a-Si3N4 [4.3 NH2 + 4.3 NH per nm²] in comparison with a-SiO2 [4.1 OH per nm²], initial uptake of HfCl4 after the inhibitor bis(dimethylamino)dimethylsilane (100 Pa; a layer with a one-molecule gap in each cell wherever it stays), precursor at 10 Pa by transition-state theory on r2SCAN+rVV10 (no better than guessing on published processes) (remark: this method missed its lab check on sticking probabilities; first steps on ideal surfaces, not a film's selectivity; one patch of a glass that a learned potential made; the slab has a lower form; this approach missed its lab check on selectivity; uptake on Si3N4 may be too high; uptake on SiO2 may be too high) → log10 of the uptake rate on Si3N4 over that on SiO2 (150 °C) 0.1, log10 of the uptake rate on Si3N4 over that on SiO2 (250 °C) 0.5, log10 of the uptake rate on Si3N4 over that on SiO2 (350 °C) 1.1